Relaxed structures from a DFT study of Si on P's site at the Ga core of the perfect 60° dislocation in GaP (F-43m)

They can include metastable forms and reference structures, such as a clean host or a free molecule. Learned potentials proposed many of the starting structures, and made any amorphous part.

The defect in the dipole's cell (Ga288P287Si, charge -1), relaxed in r2SCAN:
576
Lattice="18.2202 -18.9769 -0.8794 21.7806 18.9769 0.4988 0 0 15.4207" pbc="T T T"
P 23.85 -0.414 -0.226
P 22.122 -3.561 0
Ga 17.619 -2.767 -0.015
Ga 24.346 -2.762 0.002
P 20.068 -6.72 0.144
Ga 22.288 -5.93 0.125
P 15.47 -3.605 0.068
P 19.853 -16.21 0.191
Ga 15.506 -15.415 0.246
Ga 22.141 -15.412 0.191
P 22.298 -13.04 0.218
Ga 24.571 -12.277 0.235
Ga 17.867 -12.247 0.245
P 17.907 -9.886 0.245
P 24.62 -9.884 0.213
Ga 20.123 -9.086 0.203
P 26.889 -6.657 0.188
Ga 15.636 -5.952 0.202
Ga 29.145 -5.714 0.249
Si 29.183 -3.262 0.176
P 15.653 -13.056 0.303
Ga 26.873 -9.065 0.251
P 10.661 -0.656 0.266
Ga 13.526 -9.118 0.359
P 13.47 -6.79 0.36
Ga 11.185 -2.925 0.386
P 11.329 -9.895 0.481
Ga 31.576 -2.627 0.47
Ga 9.107 -6.129 0.588
P 38.892 -0.419 0.635
P 6.884 -6.783 0.693
P 9.096 -3.841 0.707
P 32.283 -0.311 0.704
Ga 34.564 0.43 0.665
Ga 4.981 -2.748 0.843
P 35.068 2.763 0.804
Ga 33.119 6.769 0.923
P 5.518 -0.429 1.036
Ga 7.867 0.3 1.045
Ga 1.17 0.422 1.01
Ga 30.903 3.81 0.963
P 30.895 6.108 1.021
P 8.488 2.632 1.107
P 28.747 3.001 1.118
Ga 28.668 9.881 1.123
Ga 10.912 3.322 1.231
P 10.881 5.776 1.212
Ga 26.498 6.807 1.197
P 13.133 9.084 1.233
P 26.462 9.132 1.216
P 24.335 5.955 1.308
Ga 13.127 6.664 1.282
P 19.874 9.081 1.331
Ga 15.386 9.883 1.304
Ga 22.089 9.888 1.306
P 22.146 12.249 1.336
P 15.45 12.273 1.309
Ga 24.362 13.067 1.297
P 15.623 2.728 1.411
Ga 17.838 3.544 1.439
Ga 24.461 3.605 1.366
P 17.694 5.915 1.36
Ga 19.911 6.715 1.356
Ga 17.718 13.039 1.351
P 17.918 15.408 1.411
P 24.534 15.423 1.375
Ga 20.199 16.214 1.419
P 13.864 -0.511 1.496
P 22.313 2.753 1.453
Ga 16.014 0.37 1.593
P 20.527 -0.421 1.678
P 27.133 -0.324 1.721
Ga 22.698 0.404 1.661
P 18.758 -3.571 1.934
Ga 20.947 -2.77 1.898
P 25.56 -3.502 1.988
Ga 14.348 -2.809 1.976
Ga 27.826 -2.654 2.02
Ga 29.066 0.854 1.952
Ga 18.786 -15.406 2.127
Ga 21.194 -12.244 2.146
P 21.244 -9.873 2.133
Ga 23.485 -9.085 2.129
P 16.746 -6.74 2.13
P 23.451 -6.705 2.068
Ga 18.937 -5.931 2.064
Ga 25.693 -5.887 2.083
P 16.542 -16.232 2.161
P 18.953 -13.041 2.165
Ga 14.598 -12.24 2.244
P 28 -9.915 2.197
Ga 16.81 -9.093 2.178
P 30.27 -6.628 2.208
P 14.614 -9.9 2.272
Ga 12.372 -6.029 2.304
P 12.257 -3.71 2.291
Ga 10.228 -9.157 2.431
Ga 32.55 -5.874 2.351
P 32.727 -3.486 2.395
P 10.202 -6.852 2.489
Ga 35.056 -2.757 2.469
Ga 5.844 -5.966 2.644
P 35.578 -0.417 2.582
Ga 37.858 0.401 2.573
P 5.932 -3.629 2.745
Ga 8.143 -2.968 2.674
Ga 31.367 0.684 2.655
Ga 34.098 3.642 2.75
P 34.175 5.971 2.83
P 2.205 -0.397 2.932
P 31.896 2.961 2.86
P 8.762 -0.702 2.998
Ga 4.497 0.413 2.962
P 5.011 2.751 2.995
Ga 7.364 3.477 3.029
P 7.466 5.874 3.049
Ga 29.803 6.837 2.972
P 29.774 9.146 3.029
Ga 27.649 3.759 3.065
P 27.608 6.072 3.108
Ga 9.752 6.634 3.119
Ga 12.014 9.932 3.146
P 12.172 2.612 3.196
P 14.304 5.886 3.232
Ga 23.227 6.742 3.239
P 16.519 9.081 3.239
P 23.184 9.096 3.227
Ga 25.378 9.913 3.159
P 25.414 12.254 3.208
Ga 12.619 0.241 3.313
P 25.562 2.82 3.306
Ga 14.409 3.497 3.298
P 21.037 5.924 3.288
Ga 16.541 6.699 3.274
Ga 18.757 9.871 3.258
P 18.824 12.242 3.276
Ga 21.063 13.045 3.273
P 21.261 15.408 3.337
Ga 23.507 16.24 3.318
P 19.001 2.75 3.391
Ga 21.188 3.562 3.366
P 17.194 -0.426 3.567
P 23.844 -0.411 3.634
Ga 19.369 0.395 3.567
Ga 25.97 0.497 3.589
Ga 17.619 -2.767 3.84
P 15.469 -3.605 3.923
P 22.111 -3.563 3.861
Ga 24.327 -2.759 3.86
P 19.855 -16.209 4.047
Ga 22.143 -15.411 4.046
P 20.067 -6.721 4
P 26.884 -6.645 4.041
Ga 22.287 -5.931 3.978
P 29.166 -3.293 4.05
Ga 15.502 -15.418 4.1
P 22.3 -13.038 4.073
Ga 24.574 -12.274 4.089
Ga 17.866 -12.249 4.1
P 17.906 -9.887 4.101
P 24.624 -9.878 4.067
Ga 20.123 -9.087 4.058
Ga 26.881 -9.066 4.104
Ga 15.636 -5.952 4.057
Ga 29.144 -5.752 4.103
P 10.661 -0.656 4.121
P 15.651 -13.058 4.158
Ga 13.526 -9.119 4.214
P 13.47 -6.791 4.216
Ga 11.185 -2.925 4.241
P 11.329 -9.895 4.337
Ga 31.616 -2.646 4.316
Ga 9.107 -6.129 4.443
P 6.884 -6.783 4.548
P 38.895 -0.418 4.492
Ga 34.555 0.421 4.516
P 9.096 -3.841 4.562
P 32.244 -0.315 4.553
Ga 4.981 -2.748 4.698
P 35.061 2.758 4.659
Ga 30.905 3.81 4.817
Ga 33.119 6.769 4.778
P 5.518 -0.429 4.892
Ga 7.867 0.3 4.9
Ga 1.172 0.423 4.866
P 30.895 6.107 4.876
P 8.489 2.632 4.962
P 28.747 3.004 4.973
Ga 28.668 9.881 4.978
Ga 10.912 3.321 5.086
P 10.882 5.775 5.067
Ga 13.128 6.659 5.139
Ga 26.498 6.808 5.052
P 13.136 9.078 5.091
P 26.462 9.132 5.071
Ga 24.458 3.609 5.226
P 17.694 5.915 5.215
P 24.334 5.958 5.166
Ga 19.911 6.714 5.212
P 19.874 9.081 5.186
Ga 15.389 9.88 5.16
Ga 22.089 9.889 5.162
P 22.146 12.25 5.19
P 15.453 12.272 5.163
Ga 17.722 13.037 5.208
Ga 24.362 13.067 5.152
P 24.534 15.423 5.23
P 15.623 2.728 5.266
P 22.312 2.755 5.31
Ga 17.837 3.544 5.294
P 17.924 15.406 5.268
Ga 20.205 16.214 5.276
P 13.863 -0.511 5.351
Ga 16.013 0.37 5.448
P 20.524 -0.42 5.535
Ga 22.693 0.406 5.52
P 27.156 -0.34 5.558
P 18.754 -3.572 5.791
P 25.574 -3.509 5.832
Ga 14.347 -2.809 5.831
Ga 20.941 -2.769 5.758
Ga 29.067 0.867 5.818
P 23.45 -6.705 5.923
Ga 18.936 -5.932 5.919
Ga 25.69 -5.893 5.945
Ga 27.839 -2.663 5.894
P 16.54 -16.231 6.015
Ga 18.786 -15.405 5.982
P 18.953 -13.041 6.02
Ga 21.194 -12.244 6.001
P 21.244 -9.872 5.988
Ga 16.809 -9.093 6.033
Ga 23.486 -9.086 5.985
P 16.745 -6.741 5.985
Ga 14.598 -12.24 6.099
P 14.614 -9.9 6.127
P 27.999 -9.914 6.053
P 30.27 -6.617 6.067
P 12.256 -3.71 6.146
Ga 12.372 -6.029 6.16
Ga 32.558 -5.884 6.206
Ga 10.227 -9.157 6.286
P 10.202 -6.852 6.344
P 32.717 -3.496 6.257
Ga 35.061 -2.755 6.319
P 35.571 -0.416 6.435
Ga 37.857 0.402 6.426
Ga 5.845 -5.966 6.499
Ga 8.144 -2.968 6.529
Ga 31.362 0.688 6.523
P 5.932 -3.629 6.6
Ga 34.099 3.642 6.605
P 31.897 2.963 6.715
P 34.174 5.971 6.685
P 2.206 -0.397 6.788
Ga 4.498 0.413 6.817
Ga 29.803 6.836 6.827
P 8.763 -0.702 6.853
P 5.011 2.752 6.851
Ga 7.364 3.477 6.884
Ga 27.649 3.761 6.922
P 7.467 5.875 6.904
P 29.773 9.145 6.884
P 27.608 6.073 6.963
Ga 9.753 6.631 6.974
Ga 12.013 9.927 6.996
Ga 25.379 9.913 7.014
P 12.172 2.611 7.051
P 14.305 5.884 7.088
P 21.037 5.924 7.144
Ga 16.543 6.698 7.13
Ga 23.227 6.744 7.096
P 16.521 9.08 7.095
P 23.184 9.097 7.082
Ga 18.759 9.87 7.114
P 18.826 12.24 7.132
P 25.414 12.254 7.063
Ga 21.065 13.045 7.128
Ga 12.619 0.241 7.168
P 19 2.75 7.246
P 25.569 2.805 7.155
Ga 14.409 3.495 7.154
Ga 21.187 3.562 7.222
P 21.264 15.407 7.193
Ga 23.509 16.24 7.174
P 17.192 -0.426 7.422
Ga 19.366 0.395 7.423
Ga 25.984 0.477 7.442
P 23.85 -0.414 7.486
P 22.121 -3.563 7.712
Ga 17.616 -2.767 7.696
Ga 24.341 -2.76 7.718
Ga 22.288 -5.931 7.835
P 15.467 -3.606 7.778
P 19.853 -16.209 7.902
Ga 22.142 -15.411 7.901
P 22.3 -13.038 7.928
Ga 24.574 -12.275 7.945
P 24.624 -9.878 7.923
Ga 20.123 -9.087 7.913
P 20.068 -6.721 7.855
P 26.882 -6.647 7.9
Ga 15.635 -5.953 7.913
P 29.168 -3.295 7.89
Ga 15.503 -15.418 7.956
P 15.651 -13.058 8.013
Ga 17.866 -12.249 7.955
P 17.907 -9.887 7.956
Ga 26.88 -9.07 7.963
Ga 29.14 -5.758 7.966
P 10.661 -0.657 7.977
Ga 13.525 -9.119 8.069
P 13.469 -6.791 8.071
Ga 11.185 -2.926 8.096
P 11.328 -9.895 8.192
Ga 31.623 -2.64 8.18
Ga 9.107 -6.129 8.298
P 38.891 -0.418 8.346
P 6.884 -6.783 8.403
P 9.096 -3.841 8.417
P 32.246 -0.313 8.412
Ga 34.557 0.422 8.375
P 35.061 2.758 8.514
Ga 4.983 -2.748 8.553
Ga 33.119 6.769 8.633
P 5.519 -0.429 8.747
Ga 1.171 0.423 8.721
Ga 30.904 3.81 8.674
P 30.895 6.107 8.732
Ga 7.868 0.3 8.755
P 8.489 2.632 8.818
P 28.747 3.005 8.829
Ga 28.668 9.881 8.833
Ga 10.912 3.321 8.941
P 10.882 5.776 8.922
Ga 26.498 6.807 8.908
P 13.135 9.083 8.944
P 26.462 9.132 8.926
P 24.335 5.953 9.017
Ga 13.128 6.659 8.993
P 19.875 9.08 9.041
Ga 15.39 9.878 9.014
Ga 22.09 9.888 9.018
P 22.148 12.249 9.046
P 15.453 12.269 9.02
Ga 24.363 13.067 9.007
P 15.623 2.726 9.121
Ga 24.462 3.603 9.076
P 17.695 5.914 9.07
Ga 19.912 6.714 9.067
Ga 17.723 13.036 9.062
P 17.92 15.405 9.122
P 24.537 15.423 9.085
Ga 20.204 16.214 9.13
P 13.863 -0.511 9.206
P 22.313 2.752 9.163
Ga 17.837 3.544 9.15
Ga 16.013 0.369 9.304
P 20.525 -0.421 9.387
P 27.157 -0.341 9.416
Ga 22.696 0.403 9.375
P 18.756 -3.572 9.643
Ga 20.944 -2.77 9.61
P 25.575 -3.509 9.688
Ga 14.347 -2.81 9.687
Ga 27.84 -2.663 9.747
Ga 29.068 0.867 9.672
Ga 18.786 -15.406 9.837
P 21.244 -9.872 9.843
Ga 23.486 -9.086 9.842
P 16.745 -6.741 9.84
P 23.45 -6.705 9.779
Ga 18.936 -5.931 9.774
Ga 25.69 -5.893 9.807
P 16.54 -16.231 9.871
P 18.953 -13.041 9.876
Ga 21.194 -12.244 9.856
P 27.999 -9.915 9.91
Ga 16.809 -9.093 9.888
P 30.268 -6.616 9.925
Ga 14.597 -12.24 9.955
P 14.614 -9.9 9.982
Ga 12.372 -6.029 10.015
P 12.256 -3.711 10.002
Ga 10.227 -9.157 10.142
Ga 32.558 -5.885 10.064
P 32.716 -3.497 10.116
P 10.202 -6.852 10.199
Ga 35.061 -2.755 10.176
P 35.569 -0.416 10.294
Ga 37.856 0.402 10.283
Ga 5.844 -5.967 10.355
Ga 8.144 -2.968 10.385
Ga 31.36 0.689 10.385
P 5.932 -3.629 10.456
Ga 34.099 3.642 10.462
P 34.175 5.972 10.54
P 2.206 -0.397 10.642
P 31.897 2.963 10.571
P 8.762 -0.702 10.708
Ga 4.498 0.413 10.672
P 5.011 2.752 10.706
Ga 7.364 3.477 10.74
Ga 29.803 6.837 10.683
P 29.773 9.146 10.739
Ga 27.651 3.76 10.781
P 7.467 5.874 10.76
P 27.608 6.072 10.819
Ga 9.752 6.63 10.83
P 12.172 2.611 10.907
P 14.305 5.883 10.941
Ga 23.228 6.74 10.95
P 16.521 9.079 10.95
P 23.185 9.095 10.937
Ga 12.012 9.927 10.852
Ga 25.379 9.913 10.87
P 25.414 12.254 10.919
Ga 12.619 0.24 11.024
P 25.568 2.811 11.007
Ga 14.409 3.494 11.008
P 21.038 5.923 10.999
Ga 16.543 6.697 10.985
Ga 18.76 9.869 10.968
P 18.827 12.239 10.986
Ga 21.066 13.044 10.983
P 21.265 15.407 11.045
Ga 23.51 16.24 11.027
P 19.001 2.749 11.101
Ga 21.189 3.561 11.077
P 17.194 -0.426 11.277
P 23.849 -0.414 11.338
Ga 19.369 0.394 11.278
Ga 25.981 0.488 11.302
P 15.469 -3.605 11.633
P 22.116 -3.563 11.563
Ga 17.619 -2.767 11.551
Ga 24.336 -2.762 11.578
P 20.067 -6.721 11.71
Ga 22.287 -5.931 11.692
P 29.156 -3.29 11.729
P 19.854 -16.209 11.756
Ga 15.502 -15.419 11.812
Ga 22.142 -15.411 11.756
P 22.3 -13.038 11.783
Ga 24.574 -12.275 11.801
Ga 17.866 -12.249 11.81
P 17.906 -9.887 11.811
P 24.624 -9.878 11.779
Ga 20.123 -9.087 11.769
Ga 26.88 -9.068 11.821
P 26.883 -6.646 11.758
Ga 15.636 -5.952 11.768
Ga 29.141 -5.751 11.829
P 10.661 -0.657 11.832
P 15.651 -13.058 11.868
Ga 13.526 -9.118 11.925
P 13.47 -6.79 11.926
P 11.329 -9.895 12.047
Ga 11.185 -2.926 11.952
Ga 31.616 -2.647 12.044
Ga 9.107 -6.129 12.153
P 38.895 -0.419 12.199
Ga 34.552 0.421 12.236
P 6.884 -6.783 12.258
P 9.096 -3.841 12.273
P 32.24 -0.315 12.272
Ga 4.981 -2.748 12.408
P 35.06 2.758 12.37
Ga 30.905 3.811 12.53
Ga 33.12 6.769 12.489
P 5.518 -0.429 12.602
Ga 7.867 0.299 12.611
Ga 1.172 0.422 12.575
P 30.895 6.108 12.587
P 8.488 2.631 12.673
P 28.751 3 12.685
Ga 28.668 9.881 12.689
Ga 10.912 3.321 12.796
P 10.882 5.774 12.777
Ga 13.128 6.657 12.845
Ga 26.498 6.807 12.763
P 13.137 9.076 12.795
P 26.462 9.132 12.782
Ga 24.463 3.602 12.933
P 17.695 5.915 12.925
P 24.336 5.953 12.873
Ga 19.912 6.714 12.922
P 19.874 9.081 12.896
Ga 15.389 9.879 12.868
Ga 22.089 9.888 12.872
P 22.147 12.249 12.901
P 15.454 12.27 12.876
Ga 17.722 13.036 12.915
Ga 24.362 13.067 12.862
P 24.534 15.423 12.941
P 15.623 2.727 12.976
P 22.314 2.752 13.018
Ga 17.838 3.544 13.005
P 17.928 15.405 12.973
Ga 20.207 16.214 12.982
P 13.864 -0.511 13.061
P 20.527 -0.421 13.243
Ga 16.014 0.37 13.159
Ga 22.699 0.403 13.228
P 27.146 -0.331 13.255
P 18.758 -3.571 13.5
P 25.577 -3.5 13.529
Ga 14.348 -2.809 13.542
Ga 20.947 -2.77 13.465
Ga 29.064 0.86 13.54
P 23.451 -6.704 13.634
Ga 18.937 -5.931 13.63
Ga 27.85 -2.641 13.627
P 16.541 -16.232 13.726
Ga 18.786 -15.406 13.692
P 18.953 -13.041 13.731
Ga 21.194 -12.244 13.711
P 21.244 -9.873 13.698
Ga 16.81 -9.093 13.743
Ga 23.485 -9.085 13.697
P 16.746 -6.74 13.696
Ga 25.692 -5.885 13.667
Ga 14.598 -12.24 13.81
P 14.614 -9.899 13.838
P 28 -9.916 13.765
P 30.27 -6.634 13.779
Ga 12.372 -6.029 13.87
Ga 32.551 -5.875 13.916
P 12.257 -3.71 13.857
Ga 10.228 -9.157 13.997
P 32.731 -3.489 13.977
Ga 35.059 -2.759 14.023
P 10.202 -6.852 14.054
P 35.578 -0.418 14.146
Ga 37.858 0.401 14.135
Ga 5.844 -5.966 14.21
Ga 8.143 -2.968 14.24
P 5.932 -3.629 14.311
Ga 31.362 0.685 14.253
Ga 34.099 3.642 14.318
P 31.897 2.964 14.426
P 34.175 5.972 14.396
P 2.205 -0.398 14.497
Ga 4.497 0.412 14.527
Ga 29.803 6.837 14.538
P 8.762 -0.702 14.564
P 5.01 2.751 14.561
Ga 7.363 3.477 14.595
Ga 27.65 3.76 14.633
P 7.466 5.873 14.615
P 29.774 9.146 14.594
P 27.608 6.073 14.673
Ga 9.752 6.632 14.684
Ga 12.015 9.928 14.699
Ga 25.378 9.913 14.725
P 12.172 2.612 14.762
P 14.304 5.886 14.798
Ga 16.542 6.699 14.84
Ga 23.228 6.741 14.804
P 16.519 9.081 14.806
P 23.185 9.095 14.792
Ga 18.758 9.871 14.824
P 18.824 12.241 14.842
P 25.414 12.254 14.774
Ga 21.063 13.045 14.838
Ga 12.619 0.241 14.879
P 25.568 2.808 14.865
Ga 14.409 3.496 14.864
Ga 21.189 3.561 14.931
P 21.038 5.924 14.854
P 21.261 15.408 14.903
Ga 23.507 16.24 14.883
P 19.001 2.75 14.956
P 17.194 -0.426 15.133
Ga 19.369 0.394 15.132
Ga 25.985 0.481 15.154
